| Crystal | Space group | Method | Result |
|---|---|---|---|
| Ti2Ga3 | Fdd2 | r2SCAN meta-GGA | states at the Fermi level 0.49 per eV per atom |
| Y6FeGa2 | P-62m | r2SCAN meta-GGA | log moment slope with log volume 0.63; hydrostatic bulk modulus 56.4 GPa |
| Ba3Pd2Bi4 | C2/m | r²SCAN+rVV10 | mean Bader charge (Ba) 1.29 e; mean Bader charge (Pd) -0.74 e; mean Bader charge (Bi) -0.60 e |
| La2Co3Ge5 | Ibam | r2SCAN meta-GGA | states at the Fermi level 0.55 per eV per atom |
| CoNiRh2 | P4/mmm | r2SCAN meta-GGA | plasma frequency 6.75 eV; rms Fermi velocity 5.32 ×10⁵ m/s; resistivity times mean free path 6.58 ×10⁻¹⁶ Ω m²; lowest plasma frequency 6.73 eV; highest plasma frequency 6.79 eV; resistivity times mean free path along best axis 6.45 ×10⁻¹⁶ Ω m² |
| Zr3Pd7 | C2/m | r2SCAN meta-GGA | reflectance (450 nm) 55 %; reflectance (550 nm) 52 %; reflectance (633 nm) 50 %; reflectance (650 nm) 51 % |
| V4O5(PO4)2 | P1 | HSE06 hybrid DFT | computed least direct gap 2.72 eV |
| Sr2Pd4Ge3Sb | P-4m2 | r2SCAN meta-GGA | colour CIELAB (L*) 83; colour CIELAB (a*) -5; colour CIELAB (b*) 20; colour CIELAB (C*) 20 |
| Ba3SnAs3 | Pnma | r²SCAN+rVV10 | mean Bader basin volume (Ba) 29.5 Å³; mean Bader basin volume (Sn) 26.8 Å³; mean Bader basin volume (As) 39.9 Å³ |
| LaRh2Al2 | I4/mmm | r2SCAN meta-GGA | volume 18.8 Å³/atom |
| AgSb | C2/m | r2SCAN meta-GGA | interband ε2 (3 eV) 16; interband ε2 (5 eV) 6.5 |
| Rb3Co2PaO6 | C2/m | r²SCAN+U shifted to the HSE06 gap | onset of direct absorption at 1 per μm 4.35 eV; computed onset above band gap 0.41 eV; onset of direct absorption at 10 per μm 4.98 eV; direct absorption at 589 nm 0.00 per μm; efficiency of an ideal solar cell 0.5 μm thick by direct absorption 0.0 % |